{"compound": "tetragonal (P42/nmc) Hf0.5Zr0.5O2", "system": "clamped to the polar phase's (011) plane at +1% biaxial strain, in its own lowest orientation, one quasi-random Hf16Zr16O64 cell", "method": "r2SCAN+rVV10", "mean in-plane stress (positive if tensile) [GPa]": 3.4}